Simulation summary

With RPBE + dilute-defect thermodynamics, we obtain for orthorhombic titanium monosilicide (space group Pnma) (Ti-rich by 0.2 at.%) (remark: the same calculation in r2SCAN missed its lab check on diffusion in compounds; a lower path may exist) an Arrhenius activation energy of Da for the Si antisite-vacancy pair at 300 °C, including defect formation and migration of 12.76 eV and an Arrhenius activation energy of Da for the Ti antisite-vacancy pair at 300 °C, including defect formation and migration of 2.74 eV.

With r2SCAN+rVV10, we obtain for a shorted capacitor of tetragonal (P4mm) KNbO3 (001) between Ir(001) electrodes (17 cation planes thick, ending in NbO2, fcc Ir strained to fit the film, abrupt single-domain model, planes counted from the interface that the polarization points away from) (remark: not checked against measurements) a DOS(EF) of cation plane 1 of 0.22 per eV per cation, a DOS(EF) of cation plane 2 of 0.0047 per eV per cation, a DOS(EF) of cation plane 3 of 0.0056 per eV per cation, a DOS(EF) of cation plane 4 of 9.3e-05 per eV per cation, a DOS(EF) of cation plane 5 of 0.0017 per eV per cation and a DOS(EF) of cation plane 6 of 4.8e-05 per eV per cation.